Compound  Case  Theory  Remark  Result
amorphous form of InGaZnO4  O atom (bonded to 1 In, 1 Ga and 1 Zn; 2.98 Å from the defect) at an O vacancy holding one H (charge -1; as H on metal; the missing O was bonded to 1 In, 2 Ga and 1 Zn; nearest metals Ga at 2.0 Å, Zn at 2.0 Å, Ga at 2.2 Å, In at 2.4 Å and Zn at 3.3 Å)  DFT-r2SCAN  such values missed their lab check; a learned potential made the glass; it may ionize in a larger cell; metals trap two of the electrons, and in HSE06 such forms are almost never as stable as charge +1  nuclear quadrupole coupling constant C_Q of ¹⁷O 4.42 MHz; ηQ 0.57
non-crystalline In–Ga–Zn oxide with [In]:[Ga]:[Zn] = 4:1:1  O atom (bonded to 1 In, 1 Ga and 2 Zn at 1.83 to 2.17 Å), defect-free, quenched sample 2  r2SCAN with semicore states  such values missed their lab check; a learned potential made the glass  nuclear quadrupole coupling constant C_Q of ¹⁷O -2.48 MHz
amorphous ternary oxide containing gallium and zinc in a mole ratio of 1 to 2  O atom (bonded to 4 Zn; 3.17 Å from the defect) at an O vacancy (charge +2; the missing O was bonded to 1 Ga and 3 Zn; nearest metals Ga at 2.1 Å, Zn at 2.2 Å, Zn at 2.4 Å, Zn at 3.1 Å and Zn at 3.1 Å)  HSE06 on r2SCAN geometries  such values missed their lab check; a learned potential made the glass  nuclear quadrupole coupling constant C_Q of ¹⁷O 2.19 MHz
amorphous ternary oxide containing indium and gallium in a mole ratio of 3 to 1  O atom (bonded to 3 In and 1 Ga; 3.51 Å from the defect) at interstitial H (charge -1; as H on metal; nearest metals In at 1.8 Å, In at 2.0 Å, Ga at 2.8 Å, In at 3.0 Å and Ga at 3.7 Å)  DFT-r2SCAN  such values missed their lab check; a learned potential made the glass; usually not the lowest form at this charge  nuclear quadrupole coupling constant C_Q of ¹⁷O 1.95 MHz; ηQ 0.45
non-crystalline In–Ga–Zn oxide with [In]:[Ga]:[Zn] = 1:4:1  O atom (bonded to 2 Ga and 1 Zn; 3.73 Å from the defect) at an O vacancy (charge 0; the missing O was bonded to 1 In and 1 Ga; nearest metals Ga at 1.6 Å, In at 1.7 Å, Ga at 2.8 Å, Zn at 3.0 Å and Ga at 3.7 Å)  DFT-r2SCAN  such values missed their lab check; a learned potential made the glass  nuclear quadrupole coupling constant C_Q of ¹⁷O 4.82 MHz; ηQ 0.56
non-crystalline In–Ga–Zn oxide with [In]:[Ga]:[Zn] = 1:2:1  O atom (of a hydroxyl; neighbours Ga at 1.87 Å (which has 4 O), In at 2.13 Å (5 O); H at 1.001 Å; 1.0 Å from the defect) at interstitial H (charge +1; as a hydroxyl; nearest metals In at 2.5 Å, Ga at 2.5 Å, In at 2.6 Å, Ga at 3.0 Å and Ga at 3.0 Å)  DFT-r2SCAN  such values missed their lab check; a learned potential made the glass; includes a lasting rearrangement of the glass  nuclear quadrupole coupling constant C_Q of ¹⁷O 7.22 MHz; ηQ 0.49
non-crystalline In–Ga–Zn oxide with [In]:[Ga]:[Zn] = 4:2:3  O atom (bonded to 1 Ga and 3 Zn at 1.96 to 2.10 Å), defect-free, quenched sample 5  LAK on r2SCAN geometries  such values missed their lab check; a learned potential made the glass  nuclear quadrupole coupling constant C_Q of ¹⁷O 2.84 MHz
amorphous In-Ga-Zn oxide (In:Ga:Zn = 2:1:2)  O atom (bonded to 3 In and 1 Ga; to 1 In, 1 Ga and 1 Zn without the defect; 2.53 Å from the defect) at an O vacancy holding two H (charge 0; as two H on metals; the missing O was bonded to 2 In, 1 Ga and 1 Zn; nearest metals Zn at 1.9 Å, In at 2.2 Å, Ga at 2.3 Å, In at 2.6 Å and Zn at 3.1 Å)  DFT-r2SCAN  such values missed their lab check; a learned potential made the glass; includes a lasting rearrangement of the glass  nuclear quadrupole coupling constant C_Q of ¹⁷O -3.04 MHz; ηQ 0.51
amorphous ternary oxide containing indium and zinc in a mole ratio of 1 to 3  O atom (bonded to 2 In and 2 Zn; 3.08 Å from the defect) at interstitial H (charge +1; as a hydroxyl; nearest metals Zn at 2.4 Å, Zn at 2.5 Å, Zn at 2.6 Å, In at 2.7 Å and Zn at 2.8 Å)  DFT-r2SCAN  such values missed their lab check; a learned potential made the glass; includes a lasting rearrangement of the glass  nuclear quadrupole coupling constant C_Q of ¹⁷O 2.12 MHz; ηQ 0.25
amorphous In-Ga-Zn oxide (In:Ga:Zn = 1:3:6)  O atom (bonded to 1 Ga and 3 Zn; 3.92 Å from the defect) at interstitial H (charge +1; as a hydroxyl; nearest metals Ga at 2.4 Å, Zn at 2.4 Å, Ga at 2.6 Å, In at 2.9 Å and Ga at 3.1 Å)  HSE06 on r2SCAN geometries  such values missed their lab check; a learned potential made the glass  nuclear quadrupole coupling constant C_Q of ¹⁷O 3.05 MHz
non-crystalline In–Ga–Zn oxide with [In]:[Ga]:[Zn] = 10:1:1  O atom (bonded to 3 In and 1 Zn; 2.99 Å from the defect) at an O vacancy holding one H (charge -1; as H on metal; the missing O was bonded to 3 In; nearest metals Ga at 1.6 Å, In at 2.1 Å, In at 2.1 Å, In at 2.2 Å and In at 3.9 Å)  DFT-r2SCAN  such values missed their lab check; a learned potential made the glass; it may ionize in a larger cell; metals trap two of the electrons, and in HSE06 such forms are almost never as stable as charge +1  nuclear quadrupole coupling constant C_Q of ¹⁷O -1.92 MHz; ηQ 0.75
amorphous ternary oxide containing gallium and zinc in a mole ratio of 1 to 1  O atom (bonded to 3 Ga at 1.90 to 1.95 Å), defect-free, quenched sample 2  DFT-r2SCAN  such values missed their lab check; a learned potential made the glass  nuclear quadrupole coupling constant C_Q of ¹⁷O 6.07 MHz; ηQ 0.38
amorphous In-Ga-Zn oxide (In:Ga:Zn = 3:2:1)  O atom (bonded to 3 In and 1 Ga; to 2 In and 1 Ga without the defect; 3.58 Å from the defect) at interstitial H (charge -1; as H on metal; nearest metals Ga at 1.8 Å, In at 2.0 Å, Zn at 2.4 Å, In at 2.5 Å and Ga at 2.8 Å)  HSE06 on r2SCAN geometries  such values missed their lab check; a learned potential made the glass; usually not the lowest form at this charge; includes a lasting rearrangement of the glass  nuclear quadrupole coupling constant C_Q of ¹⁷O 3.83 MHz
amorphous In-Zn oxide (In:Zn = 1:2)  O atom (bonded to 2 In and 2 Zn; 3.25 Å from the defect) at an O vacancy holding one H (charge +1; as H on metal; the missing O was bonded to 2 In and 2 Zn; nearest metals Zn at 2.0 Å, Zn at 2.1 Å, In at 2.1 Å, In at 2.4 Å and Zn at 3.4 Å)  HSE06 on r2SCAN geometries  such values missed their lab check; a learned potential made the glass  nuclear quadrupole coupling constant C_Q of ¹⁷O -1.43 MHz
non-crystalline In–Ga–Zn oxide with [In]:[Ga]:[Zn] = 3:1:2  O atom (bonded to 3 In and 1 Zn at 1.98 to 2.59 Å), defect-free, quenched sample 2  LAK on r2SCAN geometries  such values missed their lab check; a learned potential made the glass  nuclear quadrupole coupling constant C_Q of ¹⁷O 1.63 MHz
amorphous In-Ga oxide (In:Ga = 2:1)  O atom (bonded to 3 In at 2.06 to 2.17 Å), defect-free, quenched sample 2  r2SCAN with semicore states  such values missed their lab check; a learned potential made the glass  nuclear quadrupole coupling constant C_Q of ¹⁷O 4.30 MHz